Calculated properties

When Ba3WO6 (C2/m) is calculated with GGA-PBEsol, the mean electron effective mass is 0.73 m_e.
We ran r2SCAN+D3(BJ) on CdMgSSe (Pmc2<sub>1</sub>) and found that its calculated smallest direct gap is 2.434 eV.